## MnNi₅P (P4/mmm)
MACE-MPA-0 (machine-learned potential) results
G_Hill: 82.55 GPa
E_VRH: 215.5 GPa
elastic stiffness constant C11: 262.6 GPa
elastic stiffness constant C12: 139.3 GPa
elastic stiffness constant C13: 144.4 GPa
elastic stiffness constant C33: 281.2 GPa

## Ni₃AuCu₂Sb₂ (Amm2)
MACE-MPA-0 (machine-learned potential) results
G_Hill: 20.69 GPa
E_VRH: 58.45 GPa
polycrystalline Poisson's ratio ν (Hill average): 0.413
polycrystalline longitudinal elastic wave velocity vl: 3.665 km/s
vt (polycrystal): 1.412 km/s
θD^el: 193.8 K

## Pd₅Bi (Cmme)
MACE-MPA-0 (machine-learned potential) results
G_Hill: 34.98 GPa
E_VRH: 96.81 GPa
polycrystalline Poisson's ratio ν (Hill average): 0.384
polycrystalline longitudinal elastic wave velocity vl: 3.906 km/s
vt (polycrystal): 1.697 km/s
θD^el: 222.4 K

## Ta₂Mo₉ (C2/m)
PET-OMat-S (machine-learned potential) results
G_Hill: 102.9 GPa
E_VRH: 270.2 GPa
polycrystalline Poisson's ratio ν (Hill average): 0.313
polycrystalline longitudinal elastic wave velocity vl: 5.752 km/s
vt (polycrystal): 3.000 km/s
θD^el: 395.1 K

## LaZnGa (Imma)
PET-OMat-S (machine-learned potential) results
G_Hill: 30.46 GPa
E_VRH: 77.81 GPa
relative total energy (Imm2 phase taken as zero): 76.60 meV atom⁻¹
polycrystalline Poisson's ratio ν (Hill average): 0.277
polycrystalline longitudinal elastic wave velocity vl: 3.753 km/s
vt (polycrystal): 2.084 km/s

## Tc₃Si₂Te₆ (P3̄1c)
PET-OMat-S (machine-learned potential) results
G_Hill: 28.43 GPa
E_VRH: 74.10 GPa
elastic stiffness constant C11: 119.7 GPa
elastic stiffness constant C12: 53.46 GPa
elastic stiffness constant C13: 47.78 GPa
elastic stiffness constant C33: 62.97 GPa

## MnRh2Al4 (P4/mmm), on the lattice of MnRh2Cd4
MACE-MPA-0 (machine-learned potential) results
G_Hill: 30.55 GPa
E_VRH: 67.59 GPa
elastic stiffness constant C11: 80.11 GPa
elastic stiffness constant C12: -7.93 GPa
elastic stiffness constant C13: 16.32 GPa
elastic stiffness constant C33: 48.19 GPa

## La₆SnPb₂ (Amm2)
SevenNet-l3i5 (machine-learned potential) results
remark: doubtful
G_Hill: 9.98 GPa
E_VRH: 27.71 GPa
polycrystalline Poisson's ratio ν (Hill average): 0.388
polycrystalline longitudinal elastic wave velocity vl: 2.733 km/s
vt (polycrystal): 1.169 km/s
θD^el: 120.8 K

## Sr₂RuS₄ (I4/mmm)
MACE-MPA-0 (machine-learned potential) results
G_Hill: 15.22 GPa
E_VRH: 42.35 GPa
elastic stiffness constant C11: 99.84 GPa
elastic stiffness constant C12: 66.65 GPa
elastic stiffness constant C13: 38.46 GPa
elastic stiffness constant C33: 99.51 GPa

## KZr2PbO6 (C2/c)
MACE-MPA-0 (machine-learned potential) results
G_Hill: 20.70 GPa
E_VRH: 52.10 GPa
polycrystalline Poisson's ratio ν (Hill average): 0.258
polycrystalline longitudinal elastic wave velocity vl: 3.725 km/s
vt (polycrystal): 2.127 km/s
θD^el: 263.5 K

## CoNi₁₂Au₃ (P4/mmm)
PET-OMat-S (machine-learned potential) results
G_Hill: 73.26 GPa
E_VRH: 194.5 GPa
elastic stiffness constant C11: 248.3 GPa
elastic stiffness constant C12: 158.2 GPa
elastic stiffness constant C13: 156.8 GPa
elastic stiffness constant C33: 248.5 GPa

## Sc₂GeS₄ (Fd3̄m), keeping the Sc₂GeSe₄ lattice
DFT (r2SCAN) results
G_Hill: 6.89 GPa
E_VRH: 19.48 GPa
elastic stiffness constant C11: 61.00 GPa
elastic stiffness constant C12: 26.23 GPa
elastic stiffness constant C44: 3.28 GPa